Computed values

| Compound | Symmetry | Case | Functional | Remark | Result |
|---|---|---|---|---|---|
| a Si dangling bond (backed by three O) with added F near the interface of SiO2 on Si(001) (model 3) | - | 3.6 Å into the amorphous SiO2 from interface 2 | HISS | one site in one model; shallow levels aren't counted; a lower structure may be missing | stable defect charge state q from VBM to CBM of Si 0.00 e |
| α-Al2O3 | R-3c | Ge on Al's site, charge +1, no free-carrier scattering, averaged over directions | HSE06 (partly with r²SCAN force constants) + T-matrix and Boltzmann transport | the same calculation in r2SCAN missed its lab check on dopants that give free carriers; the defect's scattering is probably a little low | critical defect density nc for a 10% loss of lattice thermal conductivity (LTC) at room temperature 7.4e+19 per cm³ |
| dmbd adsorbed on Ru/Si-terminated CsCl-type RuSi(110) | - | dmbd: 2,3-dimethylbutadiene | optB88-vdW//rev-vdW-DF2 | the same calculation in rev-vdW-DF2 missed its lab check | ΔE_ads (negative for stable adsorption) -1.41 eV; formation energy referenced to gas-phase CH4 and H2 4.33 eV |
| gaseous CF3O⁺ | - | triplet, much stretched, cation of: trifluoromethoxy radical | ωB97X-D3(BJ) | DFT may falsely share the charge between the ion's pieces | shortest C–F distance 1.252 Å; C–O distance 2.025 Å |
| reaction Ru(acac)2(CO)2* + H* → Ru(acac)(CO)2* + Hacac* on Ru(0001) | - | Hacac: acetylacetone (enol), acac: acetylacetonate | r²SCAN+rVV10//rev-vdW-DF2 | the same calculation in rev-vdW-DF2 missed its lab check; a lower path, on which other bonds change too, may exist; only an estimate, as no saddle converged | activation energy relative to the separately adsorbed reactants 1.30 eV |
| gas-phase electron-impact dissociative ionization NiPr + e⁻ → CH3CHN⁺ (rearranged) + CH3 + 2e⁻ | - | parent molecule: isopropylnitrene | B2GP-PLYP-D3(BJ)//ωB97X-D3(BJ) | not checked against measurements | minimum energy thermochemically required for the reaction at 0 K 7.18 eV |
| [Ga(C6H5O)(H2O)5]²⁺ complex in water | - | octahedral, singlet, ligand bound by 1 phenolic O; ligand, in any protonation state: phenolate | ωB97M-V/SMD//B3LYP-D4 with no outer waters | - | Ga IAO atomic charge 1.38 e; intrinsic atomic orbital charge on the phenolate ligand -0.58 e; mean IAO charge of the aqua ligands 0.24 e; intrinsic atomic orbital (IAO) charge of the most positive hydrogen 0.453 e |
| Co(iPr-amd)2 adsorbed on Si-terminated CoSi2(111) | - | iPr-amd: N,N'-diisopropylacetamidinate | r²SCAN+rVV10//rev-vdW-DF2 | the same calculation in rev-vdW-DF2 missed its lab check on binding energies; may be bound too weakly, as this method favours another spin | harmonic-oscillator adsorption free energy at 10 Pa, 200 °C -0.89 eV; harmonic-oscillator adsorption free energy at 10 Pa, 300 °C -0.51 eV; harmonic-oscillator adsorption free energy at 10 Pa, 400 °C -0.14 eV |
| the gas-phase dissociative ionization e⁻ + Sc(SH)2 → Sc(SH)⁺ + SH + 2 e⁻ | - | - | r²SCAN-D4//ωB97X-D3(BJ) | not checked against measurements | minimum energy thermochemically required for the reaction at 0 K 10.08 eV |
| F⁻ attack on GeF3-H in water with cleavage of the Ge–H bond | - | 3 further explicit waters, etchant at 1 mol/L, associative path | LC-ωPBE-D3(BJ)/SMD//B3LYP-D4 | this method missed its lab check | ΔG of the reactant complex vs. separated reactants (25 °C) 34.2 kJ/mol; ΔG(INT) vs. separated reactants (adduct, 25 °C) -12.4 kJ/mol; Gibbs energy of the second transition state relative to the separated reactants (Ge-F forms, Ge-H breaks and 3 H transfers, 25 °C) 78.2 kJ/mol; free energy of the product complex with respect to the isolated reactants at 25 °C -46.5 kJ/mol |
| amorphous In-Ga-Zn oxide (In:Ga:Zn = 5:1:6) | - | O atom (bonded to 3 In and 1 Zn at 2.01 to 2.29 Å), defect-free, quenched sample 2 | r²SCAN with semicore states | such values missed their lab check; a learned potential made the glass | oxygen-17 quadrupolar coupling C_Q 2.13 MHz |
| wurtzite AlN | - | (H_i–N_i) defect complex, charge +1, spin 1/2, about C1 symmetry, nucleus: Al with 4 N at 1.85 to 1.87 Å, 1.85 Å from the atom with the most spin | DD-PBE0 on HSE06 geometries | - | aluminum-27 nuclear quadrupole coupling eQV_zz/h 7.10 MHz; integrated spin magnetization in the atom's Voronoi volume -0.001 electrons |